HSE run on GaHf3C2 in P63/mmc, neutral interstitial nitrogen atom, supercell size: 36 atoms, reference: pure elements (remark: doubtful: it includes the strain energy of another functional's geometry) finished: formation energy E_f = -0.2 eV
GGA-PBEsol run on RuKO4 in I41/a, substitutional rubidium impurity at the potassium site, 1-in-4 replacement finished: ΔE_sub = 0.0 eV
vdW-DF2 run on ZnAg4 in C2/m, substitutional indium impurity at the zinc site, 1-in-7 replacement finished: N(E) within ~0.4 eV of EF = 0.265 states/eV per atom
mBEEF run on RhMn3La2P4 in P-4m2, substitutional copper impurity at the manganese site (site 3 of 3), 1-in-9 replacement (remark: doubtful: it includes the strain energy of another functional's geometry) finished: ΔE_sub = -2.7 eV
PBEsol+DMFT run on GaIrFeTi in F-43m finished: maximum long-time d-shell magnetic moment in the paramagnetic phase = 0.112 μ_B, maximum equal-time d-shell moment = 1.685 μ_B, quasiparticle mass renormalisation = 1.378
rVV10 run on Ca3Ni2Sn4 in C2/m finished: N(E) within ~0.4 eV of EF = 0.553 states/eV per atom
HSE run on GaIn5P3As3 in Pmm2, substitutional germanium impurity at the phosphorus site (site 3 of 3), 1-in-6 replacement (remark: doubtful) finished: ΔE_sub = 1.7 eV
HSE run on TaTi5N6 in C2/m, neutral titanium vacancy defect (site 2 of 3), supercell size: 36 atoms, reference: pure elements (remark: doubtful: it includes the strain energy of another functional's geometry) finished: formation energy E_f = 2.4 eV
GGA-PBEsol run on MoCoP in Pnma, (100) surface, 5.7 Å film finished: surface formation energy = 3.2 J m-2
HISS run on CrCuBaAs2(100) slab in I-4m2, 8.1 Å thick (remark: doubtful: it includes the strain energy of another functional's geometry) finished: surface formation energy = 0.9 J m-2
HSE run on AlPdPt in Pnma, substitutional zinc impurity at the aluminum site, 1-in-8 replacement finished: ΔE_sub = 1.3 eV
r²SCAN+SOC run on Cd5HgS3Se3 in Cm, neutral S interstitial, 36-atom cell, from the pure elements (remark: doubtful: it includes the strain energy of another functional's geometry) finished: formation energy E_f = 1.1 eV